Simulation summary

| crystal | symmetry | system | theory | remark | density of states within about 0.2 eV of the Fermi level [states/eV per atom] |
|---|---|---|---|---|---|
| RuNiSi4 | No. 166 | (11-20) facet, 5.8 Å film | DFT (PBEsol) | doubtful | 0.441 |